First-principles data

r2SCAN+U gives rhombohedral UCe2O5 (R-3m) (remark: the magnetic order is undecided) a magnetic moment of 0.50 μB/atom.

DFT (PBE) gives trigonal Be2CsF5 (P321) a magnetic moment of 0.00 μB/atom.

r2SCAN meta-GGA gives Na2SnS3 (Cc) a volume of 24.9 Å³/atom.

r2SCAN+rVV10 gives tetragonal ReK2Br6 (I4/m) a largest atomic moment of 1.97 μB, a magnetisation of 0.00 T and a lead of parallel spins over the best other order of -14 meV per magnetic atom.

r2SCAN+U gives monoclinic TiCoCl5 (C2/m) a formation energy of -1.53 eV/atom.

r2SCAN meta-GGA predicts that vacancy-ordered double perovskite PtCs2I6 has a magnetic moment of 0.00 μB/atom.

r2SCAN meta-GGA gives orthorhombic Ag2Li4F11 (Amm2) a gain of a non-collinear order over the lowest collinear one of 0.0 meV per magnetic atom, a gain of a non-collinear order with the crystal held of 0.0 meV per magnetic atom, a gain of a non-coplanar order over the lowest flat or collinear one of 0.0 meV per magnetic atom, a gain of the lowest order found, collinear or not, over the try's own of 0.0 meV per magnetic atom, a net moment per magnetic atom with spins free to turn of 0.00 μB and a magnetisation with spins free to turn of 0.00 T.

HSE06 hybrid DFT predicts that double perovskite YNaCs2Cl6 has a theoretical least direct gap of 6.51 eV.

HSE06 hybrid DFT gives La3ScO6 (R3) a theoretical least direct gap of 5.78 eV.

r2SCAN meta-GGA predicts that hexagonal HgCsF3 (P63/mmc) (spin-unpolarized) has a shear modulus of 8 GPa and a Young's modulus of 22 GPa.

r2SCAN+D4 gives SbCl5·H2O (P1) a volume of 23.9 Å³/atom.

DFT (PBE) predicts that rhombohedral Ni12YB6 (R-3m) has a formation energy of -0.40 eV/atom.

HSE06 hybrid DFT predicts that trigonal KAlS2O8 (P-3m1) has a formation energy of -1.95 eV/atom.

DD-r2SCANH with spin-orbit coupling predicts that CsHSO4 (P1) has a theoretical band gap of 9.99 eV.

DFT (PBE) predicts that tetragonal WNb2B2 (P4/mbm) has a formation energy of -0.64 eV/atom.

r2SCAN meta-GGA gives Th3Mn2Co2Si4 (Immm) a largest atomic moment of 3.45 μB, a magnetisation of 0.00 T, a size of the spin polarisation at Fermi level of 0.0 % and a lead of parallel spins over the best other order of -9 meV per magnetic atom.